First-principles data

PBE0-D3(BJ)/SMD//B3LYP-D4 with no outer waters run on the aqueous conversion of [Ti(C2H4NO2)(OH)(H2O)3]²⁺ (distorted octahedral, singlet, ligand bound by 1 O on N and 1 carbonyl O, protonated at amide N) to [Ti(C2H4NO2)(OH)(H2O)4]²⁺ (pentagonal bipyramidal, singlet, ligand bound by 1 O on N and 1 carbonyl O, protonated at amide N), balanced by liquid water; ligand, in any protonation state: acetohydroxamate (remark: not checked against measurements) finished: standard Gibbs energy change at 25 °C = 11.7 kJ/mol
LAK on r²SCAN geometries run on a-In-Ga-O (cation ratio In:Ga = 2:1), O atom (bonded to 4 In; to 3 In and 1 Ga without the defect; 2.64 Å from the defect) at an O vacancy (charge +2; the missing O was bonded to 4 In; nearest metals In at 2.2 Å, In at 2.3 Å, In at 2.3 Å, In at 2.5 Å and In at 3.6 Å) (remark: such values missed their lab check; a learned potential made the glass) finished: quadrupole coupling C_Q of ¹⁷O = 1.58 MHz
DFT (PBEsol) run on (101)-oriented alpha-cristobalite SiO₂ with 4.9 Q3 Si-OH surface sites per nm², band of the antisymmetric deformation of CH3 bonded to Si (4 modes per cell) at the reacting site after the step O-H* + SiMe3(OEt) → O-SiMe2(OEt)* + CH4, cell area 1.6 nm² (remark: not checked against measurements; the product may have lower forms; rough, from few k-points) finished: infrared intensity (per cell, summed over both in-plane directions) = 9.7 km/mol
ωB97X-D3(BJ) run on intermediate complex in the ligand exchange Co(CH₂CHCH₂)(CO)₃ + BCl₃ → CoCl(CO)₃ + BCl₂CH₂CHCH₂ in the gas phase, spin multiplicity 1, containing both the breaking and the forming bonds finished: Co-C distance (bond that the reaction breaks) = 2.12 Å, Co-C Mayer bond order (bond that the reaction breaks) = 1.13, B-Cl distance (bond that the reaction breaks) = 2.07 Å, B-Cl Mayer bond order (bond that the reaction breaks) = 0.67, Co-Cl distance (bond that the reaction forms) = 2.27 Å, Co-Cl Mayer bond order (bond that the reaction forms) = 0.70
r2SCAN meta-GGA run on cubic TiC in Fm-3m, F diffusing interstitially, in its equilibrium configuration F kicks out a host C and occupies its site, at the rate-limiting transition state for 3D diffusion, F coordinated by 1 C and 3 Ti, host C displaced off-lattice finished: vibrational energy ħω of F in the fixed host (lowest of three modes) = 42 meV, vibrational energy ħω of F in the fixed host (middle of three modes) = 56 meV, vibrational energy ħω of F in the fixed host (highest of three modes) = 56 meV
transition-state theory on PBEsol run on single magnesium adatom at an A-type step, with its square microfacet, on Ti(0001) (remark: the same calculation in r2SCAN+rVV10 missed its lab check on barriers) finished: rate per path of hopping along the step's foot (25 °C) = 6.5e+09 s⁻¹, rate per path of hopping along the step's foot (100 °C) = 2.2e+10 s⁻¹, rate per path of hopping along the step's foot (250 °C) = 9.1e+10 s⁻¹
r²SCAN molecular dynamics run on bare Ru(0001) slab, one impact of a neutral 35 eV Ar atom, normal impact on a slab at 0 K, aimed 0.1 Å away from the topmost Ru, with a top Ru atom 0.10 Å off the incident axis and another Ru, 2.0 Å deep, 1.48 Å off it, signed depth from the topmost host atom, negative outward (remark: one trajectory, not a mean) finished: distance from the projectile to its nearest atom (at 34.6 fs) = 2.34 Å, distance from the projectile to its nearest atom (at 44.6 fs) = 3.30 Å, distance from the projectile to its nearest atom (at 54.3 fs) = 3.71 Å, distance from the projectile to its nearest atom (at 63.9 fs) = 4.18 Å
optB86b-vdW on r²SCAN geometries run on Ru2Al3 in I4/mmm, dissolved Mn, rich limits set by the pure elements or spontaneous vacancies, ignoring other compounds (remark: the same calculation in r2SCAN missed its lab check; this route is in doubt) finished: equilibrium activation energy of diffusion by Ru vacancies, from its most stable site (Ru-rich) = 6.47 eV, equilibrium activation energy of diffusion by Al vacancies, from its most stable site (Ru-rich) = 2.67 eV, equilibrium activation energy of diffusion by Ru vacancies, from its most stable site (Al-rich) = 3.77 eV, equilibrium activation energy of diffusion by Al vacancies, from its most stable site (Al-rich) = 5.55 eV
HSE06 on r²SCAN geometries run on amorphous indium gallium zinc oxide with an atomic ratio of In:Ga:Zn = 5:1:6, Zn atom (bonded to 4 O; 3.65 Å from the defect) at an O vacancy holding one H (charge -1; as H on metal; the missing O was bonded to 2 In and 1 Ga; nearest metals Ga at 1.6 Å, In at 1.7 Å, In at 2.4 Å, Zn at 3.3 Å and Zn at 3.7 Å) (remark: such values missed their lab check; a learned potential made the glass; it may ionize in a larger cell; metals trap two of the electrons, and in HSE06 such forms are almost never as stable as charge +1) finished: quadrupole coupling C_Q of ⁶⁷Zn = 18.8 MHz
rev-vdW-DF2 run on one Sc atom filling a single Ti vacancy 3.1 Å beneath the Si/Ti-terminated (210) facet of TiSi, cell axes ordered b < c < a finished: height of Sc above the clean surface's top atoms = -3.12 Å, displacement of Sc from the lattice site = 0.03 Å, distance from Sc to the nearest Si = 2.62 Å, distance from Sc to the nearest Ti = 3.06 Å, Bader charge of Sc = 1.27 e, largest displacement of a host atom = 0.09 Å
BEEF-vdW on rev-vdW-DF2 geometries run on bare GaN(10-10), ordered monolayer of the carboxylic acid C12H22O2 (R-COOH → RCOO* + H*, R = undec-10-enyl, H* on a surface anion), 4.06 molecules per nm², 2 per cell (remark: this kind of calculation missed its lab check; such changes were mostly too negative) finished: change in work function on coating (the step in the vacuum level, with no band bending) = -0.59 eV
LAK on r²SCAN geometries run on InSb (space group F-43m) doped with 4.5×10²⁰ cm⁻³ Sn occupying 3.12% of the In sublattice, periodically arranged neutral impurities, cell dimensions from r2SCAN+rVV10 for the undoped crystal, no spin-orbit interaction (remark: not checked against measurements; the Fermi level is uncertain; the sampled k-points may miss some valleys) finished: Fermi level above the conduction band edge = 0.896 eV
ωB97M-V//ωB97X-D3(BJ) run on bimolecular gas-phase exchange Ti(CH₃)Br₃ + Al(CH₃)₃ → Ti(CH₃)₂Br₂ + Al(CH₃)₂Br finished: Eckart tunneling factor at the highest transition state (100 °C) = 1, Eckart tunneling factor at the highest transition state (200 °C) = 1, Eckart tunneling factor at the highest transition state (300 °C) = 1, Eckart tunneling factor at the highest transition state (400 °C) = 1
r²SCAN+rVV10 run on stibnite Sb₂S₃ in Pnma, N interstitial (Nᵢ) finished: Bader charge of the N atom (defect charge +5) = -1.40 e, Bader charge of the N atom (defect charge +4) = -1.34 e, Bader charge of the N atom (defect charge +3) = -1.23 e, Bader charge of the N atom (defect charge 0) = -1.38 e, Bader charge of the N atom (defect charge -1) = -1.41 e, Bader charge of the N atom (defect charge -3) = -1.57 e
HSE06 hybrid DFT run on substitutional Zn on an Si site near the amorphous SiO₂/amorphous InGaZnO₄ interface, 0.5 Å into the amorphous SiO2 from interface 2, at a site bonded to 4 O, Fermi level at the VBM of amorphous InGaZnO4, against hcp Zn and Si (remark: one site in one model; includes a wider rearrangement of the stack; not converged with the cell's size; a hybrid's energy for a metal is a doubtful reference; not checked against measurements) finished: formation energy (charge -1) = 8.65 eV, formation energy (charge -2) = 10.10 eV
LC-ωPBE-D3(BJ)/SMD//B3LYP-D4 with no outer waters run on aqueous conversion of [Bi(H3SiO4)(OH)(H2O)5]⁺ (distorted pentagonal bipyramidal, singlet, ligand bound by 1 O, protonated at O ×3) to [Bi(H3SiO4)(OH)(H2O)3]⁺ (square pyramidal, singlet, ligand bound by 1 O, protonated at O ×3), balanced by liquid water; ligand, in any protonation state: silicate (remark: not checked against measurements) finished: standard Gibbs energy change at 25 °C = -23.7 kJ/mol
B3LYP-D4/C-PCM with no outer waters run on water-solvated [Sn(C₆H₄O₂)₂(H₂O)₂] complex, distorted octahedral, singlet, ligand bound by 4 phenolic O; ligand, in any protonation state: catecholate finished: O-H bond length of the most positive H = 0.974 Å, zero-point energy = 589.1 kJ/mol, coordination number of Sn = 6
PBE0-D3(BJ)//ωB97X-D3(BJ) run on gaseous CoCp(CO)(CNMe), name: carbonyl(cyclopentadienyl)(methyl isocyanide)cobalt (remark: not checked against measurements) finished: anion vertical detachment energy = 1.21 eV
DD-PBE0 on HSE06 geometries run on diamond-cubic Ge in Fd-3m, vacancy–P complex (V_{Ge}–P_{Ge}), at the measured lattice, charge -2, spin 1/2, about Cs symmetry, nucleus: Ge with 4 Ge at 2.45 to 2.46 Å, 4.29 Å from the atom with the most spin, mean of 2 alike (remark: probably depends on the cell's size; sensitive to the k-mesh) finished: net spin on the atom (in its Voronoi cell) = 0.019 electrons
optB88-vdW//rev-vdW-DF2 run on reaction H₂* + I* → HI* + H* on Si/Ti-terminated Ti₅Si₃(0001) (remark: the same calculation in rev-vdW-DF2 missed its lab check; the program warned about an electronic state; the barrier may be too low, as DFT didn't follow the whole path) finished: activation barrier from the separately adsorbed reactants = 2.71 eV
PBEsol on HSE06 geometries run on baddeleyite-type HfO₂, Sr–Nb complex (Sr_{Hf}–Nb_{Hf}), charge -2, spin 1/2, about C1 symmetry, nucleus: Nb with 7 O at 1.93 to 2.32 Å, part of the defect and with the most spin finished: net spin on the atom (in its Voronoi cell) = 0.659 electrons
r2SCAN meta-GGA run on one additional Cl atom incorporated in an amorphous Ru₇₀Ta₃₀ matrix, in one cell, at the most stable site, with nearby atoms Ru 2.34, Ru 2.38, Ta 2.46, Ta 2.49, Ru 2.84 Å away (remark: a learned potential made the glass) finished: Bader charge of Cl = -0.71 e, rough partial volume of Cl = 17.7 Å³, largest displacement of a host atom (one of Ru) = 1.31 Å
r²SCAN+rVV10 run on I-adsorbed InP(110) (θ = 1.4 I/nm², initially adsorbate-free surface), 1.47 nm² surface cell (remark: from a provisional projection) finished: mean ICOHP of the intact back bonds to In before the modification (surface P bonded to 1 I of the added atoms) = -4.80 eV, mean ICOHP of the intact back bonds to In after the modification (surface P bonded to 1 I of the added atoms) = -4.10 eV
r2SCAN meta-GGA run on amorphous In-Ga oxide (In:Ga = 1:1), O atom (bonded to 1 In and 2 Ga; 2.50 Å from the defect) at an O vacancy holding one H (charge -1; as H on metal; the missing O was bonded to 2 In and 1 Ga; nearest metals Ga at 1.5 Å, In at 1.8 Å, In at 2.3 Å, Ga at 3.0 Å and Ga at 3.3 Å) (remark: not checked against measurements; a learned potential made the glass; it may ionize in a larger cell; metals trap two of the electrons, and in HSE06 such forms are almost never as stable as charge +1; without the cell's charged background, about 0.2 eV higher per unit of positive charge; with the core hole its sign may differ) finished: initial-state O 1s binding-energy shift (relative to its element's mean in the defect-free film) = 0.17 eV, initial-state O 1s binding-energy shift (relative to the same atom without the defect) = 0.10 eV